Calculations on a neutral O vacancy (site 8 of 8) in ZrTi3O8 (Pm) (24-atom cell) with PBEsol yield a mean outward shift of the defect site's first shell of neighbours of -0.041 Å and a largest shift of a host atom of 0.356 Å.
With PBE, we obtain for the (111) surface of alpha′-Ag3In (Pm-3m) (9.8 Å film) a work function of 4.36 eV.
Calculations on ordered In₀.₇₅Ga₀.₂₅Te₀.₂₅Se₀.₇₅ (Cm) with PBE+D3(BJ) yield a volume of 29.5 Å³/atom.
Calculations on beta-TiCl₃ with LDA yield a density of states within about 0.4 eV of the Fermi level of 0.519 states/eV per atom.
With PBE, we obtain for ordered PbTe₀.₂₅S₀.₇₅ (Pm3̄m) a volume of 29.9 Å³/atom.
Calculations on neutral Ta on the Ti site in ordered TiTa₀.₅Nb₀.₅Al₆ (Pmmm) (32 atoms per supercell) with LDA yield a density of states within about 0.4 eV of the Fermi level of 0.283 states/eV per atom.
With HSE06@PBE, we obtain for a (100)-oriented orthorhombic perovskite NaSbO₃ surface (slab thickness = 11.0 Å) a theoretical smallest direct gap of 2.535 eV. As measured, bulk NaSbO3 (ilmenite, R-3) has a band gap of 3.6 eV.
With PBE+D3(BJ), we obtain for a Ge-for-Ga substitution in GaAlO₃ (R32) (Ge doping level: 25%) (remark: doubtful: the moment doesn't fit the electron count, so bands are partly filled on this k-mesh) a net spin moment of the cell of 0.722 μB and a largest spin moment on one atom of 0.198 μB.
With LDA, we obtain for HfTiVN₃ (P3̄m1) a density of states within about 0.4 eV of the Fermi level of 0.537 states/eV per atom.
Calculations on a (001)-oriented In surface (Im3̄m) (slab thickness = 11.2 Å) with LDA+SOC (remark: doubtful) yield a density of states within about 0.2 eV of the Fermi level of 0.511 states/eV per atom.
With LDA, we obtain for ordered Sn₀.₅Ge₀.₅O₂ (Cmmm) (remark: doubtful: it includes the strain energy of another functional's geometry) a formation energy of -1.99 eV/atom.
Calculations on the (11-20) surface of Al2NP (R3m) (6.9 Å film) with HSE06 yield a theoretical smallest direct gap of 2.233 eV.
Calculations on a (100)-oriented Li₃Cl₂I surface (I4/mmm) (slab thickness = 5.8 Å) with HSE06 (remark: doubtful: the cell's symmetry or starting geometry may have kept it from a lower structure) yield an ionization potential of 5.35 eV.
Calculations on the (100) face of stishovite (SiO₂) (P4₂/mnm) (slab thickness = 6.3 Å) with vdW-DF-cx yield an electron affinity of 4.13 eV. Experimentally, SiO2 (amorphous) has an electron affinity of 0.9 eV (298 K).
With PBEsol, we obtain for a (111) film of NiAs₂ (ca. 10 Å thick, outermost arsenic exchanged for antimony) a density of states within about 0.2 eV of the Fermi level of 0.647 states/eV per atom.
With HSEsol, we obtain for a sheet of ScInSb2Te6 (remark: doubtful) an electron affinity of 4.61 eV.
Calculations on a sheet of Sc₂SeTe₂ with PBE (remark: doubtful) yield an ionization potential of 5.44 eV.
With HSE06, we obtain for Te substituting for Cl in a sheet of PbCl2 (4.17% Te) (remark: doubtful) an ionization potential of 7.06 eV.
With rev-vdW-DF2, we obtain for a neutral Nb vacancy in NbWS2Te2 (P-6m2) (24-atom cell, from the pure elements) a formation energy of 1.70 eV.
With LDA, we obtain for a sheet of ordered InTe₀.₅Se₀.₅ (Cm) (1L nanosheet) (remark: doubtful) an ionization potential of 5.79 eV.
With PBEsol, we obtain for a neutral Al vacancy defect in AlP (Imm2) ((110)-oriented, in-plane biaxial strain of -1%, supercell size 32 atoms) (remark: doubtful: the moment doesn't fit the electron count, so bands are partly filled on this k-mesh) a net spin moment of the cell of 1.889 μB and a largest spin moment on one atom of 0.178 μB.
Calculations on a neutral Cd vacancy defect (site 5 of 6) in Cd₃SSe₂ (Cm) (24 atoms per supercell) with SCAN (remark: doubtful: the moment doesn't fit the electron count, so bands are partly filled on this k-mesh) yield a net spin moment of the cell of 1.569 μB and a largest spin moment on one atom of 0.219 μB.
With PBE, we obtain for the (010) surface of InSb (Pmmn) (9.1 Å film) a density of states within about 0.2 eV of the Fermi level of 0.712 states/eV per atom.
With vdW-DF-cx, we obtain for CaH2O2 (P-3m1) a formation energy of -2.02 eV/atom. Measurements on it find a formation enthalpy of -235.5 kcal/mol, or -2.042 eV/atom (CdI2 type, 298 K).